[derived from r2SCAN and from diffusion Monte Carlo on cohesion (with LDA's fixed nodes)] Al₂Si₂O₇ in C2/c: cohesive energy per volume by diffusion Monte Carlo = 0.617 eV/Å³